DFT results

Calculations on monoclinic Cd2Ga2S5(101) in C2 with r²SCAN+rVV10 yield an ionization energy (IE) calculated with a semilocal XC functional of 6.68 eV and a semi-local DFT electron affinity (EA) of 4.33 eV.

With DFT-PBE, we obtain for the (110) surface of TiAu2 in I4/mmm a WF of 4.69 eV.

Calculations on ⅓ H + ⅓ NC + ⅓ OH on the C face of 3C-SiC(111) with VASP (PBE) yield an energy of grafting of 0.846 eV per site, an IE of 7.86 eV and an electron affinity of 6.52 eV.

With DFT-r2SCAN, we obtain for tetragonal BaY2PtO5 in P4/mbm a formation enthalpy of -2.96 eV/atom.

With DFT-r2SCAN, we obtain for tetragonal Ti2IrCuSn2(211) in I-42d (remark: may be polar) a γ_surf of 1.89 J/m².

Calculations on tetragonal LuAu2(001) in I4/mmm with r²SCAN+rVV10 yield a WF of 4.80 eV.

With VASP (PBEsol with hybrid band edges), we obtain for GaAs grown in a hydrogen ambient (10^−1 bar, 475 °C, anion share 0.7) with Zn at a doping level of 10^18.8 cm⁻³ and given a post-growth anneal at 475 °C (remark: in holes, at the solubility limit) a log10 of the maximum achievable doping in cm⁻³ of 19.38.

With r²SCAN+rVV10, we obtain for cubic Ba3Ir4Sb4(321) in I-43m a γ_surf of 0.77 J/m².

With DFT-r2SCAN, we obtain for orthorhombic BaLa3Ga5Al in Amm2 an E_coh of 3.82 eV/atom and an electronic density of states at the Fermi level N(EF) of 0.514 per eV per atom.

With DFT-r2SCAN, we obtain for trigonal LaTh3N5 in P3m1 a formation enthalpy of -1.70 eV/atom.

Calculations on Sn8IF31 in P4mm with optB86b-vdW yield a total magnetic moment per atom of 0.00 Bohr magnetons per atom.

With DD-r²SCANH with spin-orbit coupling, we obtain for tetragonal CuKrAt in P4/nmm a calculated band-gap energy of 2.75 eV.

Calculations on the SiO2(1 nm)/HfO2(2.2 nm)/MoC heterostructure whose capping plane includes 2 Sc and whose contact plane includes 3 Ta and 1 Ti atoms with VASP (PBE) yield a threshold voltage of -0.242 V, a log10 gate leakage of -4.81 A/cm² and an effective work function of 3.99 eV.

With DFT (LDA), we obtain for tetragonal NaLi2Ag in P4/mmm a formation enthalpy of -0.09 eV/atom.

With DFT-r2SCAN, we obtain for rhombohedral K2Pd3Sb(0001) in R-3m a γ_surf of 0.71 J/m².

Calculations on orthorhombic Zr2CoNi5 in Amm2 with DFT-r2SCAN yield a formation enthalpy of -0.37 eV/atom.

With DFT-r2SCAN, we obtain for triclinic AlHF2 in P-1 a V/N of 10.2 Å³ per atom.

With r²SCAN+rVV10, we obtain for HgCrO2F4 in C2 a density of 5.81 g/cm^3, an energy relative to the most stable decomposition products of 140 meV per atom and an E_coh of 3.54 eV/atom.

Calculations on orthorhombic TbNi2As2 in Pnma (spin polarization neglected) with DFT-r2SCAN yield a formation enthalpy of -0.88 eV/atom.

With r²SCAN+rVV10, we obtain for monoclinic Rh7Si6Te8 in P21/c a formation enthalpy of -0.55 eV/atom.

With r²SCAN+rVV10, we obtain for rhombohedral barium uranate (BaUO4) in R-3m a total magnetic moment per atom of 0.00 Bohr magnetons per atom.

With our DFT code (r²SCAN), we obtain for Si, doped with 10^20.16 cm⁻³ B, grown at 900 °C a log10 hole carrier concentration (cm-3) of 20.16, an acceptor ionization energy EA of 0.0274 eV, a base-10 logarithm of the equilibrium solubility in cm⁻³ of 19.62 and a μ − μ_sat of 0.236 eV.

Calculations on Chevrel-phase lead molybdenum sulfide(01-12) with DFT-r2SCAN yield a WF of 5.29 eV.

Calculations on rhombohedral Na2BiTaO6 in R3 with r²SCAN+rVV10 yield a V/N of 12.3 Å³ per atom.

Calculations on the Ga2In2As3P structure under an imposed strain of +1.9% with VASP (mBJ) yield a log10 of the direct electron-electron-hole Auger recombination coefficient of -30.31 cm⁶/s, a log₁₀ C_hhe (direct) of -28.75 cm⁶/s and a height of the lowest X or L valley of 0.459 eV.

With DFT-r2SCAN, we obtain for tetragonal MgHg2(110) in I4/mmm a WF of 3.96 eV.

With DFT-r2SCAN, we obtain for tetragonal NaGa4(112) in I4/mmm a γ_surf of 0.65 J/m².

With our DFT code (r²SCAN), we obtain for GaP grown cation layer first on Si7Ge strained by +2.2%, with Al–Si pairs incorporated (remark: positive if it keeps its carrier in the second material) a valence band edge offset of 1.19 eV and a conduction band discontinuity of -0.158 eV.

With HSE (33% exact exchange) defect energies in mass action, we obtain for ZnTe doped with phosphorus (10^17.5 cm⁻³) and sulfur (10^17.5 cm⁻³) at a growth temperature of 700 °C and an anion share of 0.5 (remark: an upper limit) a decimal logarithm of the compensation charge density in cm⁻³ of 12.

Calculations on Na2HgCl4 in Pbam with r²SCAN+rVV10 yield a V/N of 23.4 Å³ per atom.

Calculations on the (110) surface of LiCaAu in F-43m with DFT-r2SCAN yield a WF of 2.87 eV.

With DFT-r2SCAN, we obtain for orthorhombic AcSi2P2N7(111) in Pmn21 (remark: may be polar) a γ_surf of 1.70 J/m².